Computed values

GLLB-SC run on ZB indium phosphide finished: calculated Eg^dir = 1.500 eV; vs lab value: band gap = 1.34 eV (zinc blende, 300 K)
GW (G₀W₀@LDA) run on wurtzite aluminum nitride finished: calculated E_gap = 6.05 eV; vs lab value: band gap = 6.2 eV (wurtzite, 298 K)
DFT (r2SCAN) run on PtSn₄ in Ccce, No. 68, (001)-plane biaxial strain: +1.5% finished: ⟨σ∥⟩ (tension positive) = 1.772 GPa
DFT (PBEsol) run on PbSn₂SSe₂ in P3̄m1, No. 164 finished: volume per atom = 25.9 Å^3/atom
PET-OMAD-S (machine-learned potential) run on ZrTi₅N₆ in C2/m, No. 12 (remark: without LO-TO splitting) finished: top zone-centre optical mode = 618 cm⁻¹
DFT (PBE) run on TaSbO₅ in I4mm, No. 107, external pressure of 2.5 GPa finished: me* = 0.90 m0
DFT-LDA run on Cu₃Al in P6₃/mmc, No. 194 (remark: doubtful: it includes the strain energy of another functional's geometry) finished: formation energy from the elements = -0.22 eV per atom; vs lab value: Cu3Al (phase not stated): formation enthalpy = -16.8 kcal/mol (298 K)
MACE-MPA-0 (machine-learned potential) run on V2AlO4 in Fd-3m, +4.5% shear strain between [110] and [001] finished: elastic strain energy = 1.651 meV/atom, shear stress component = 1.839 GPa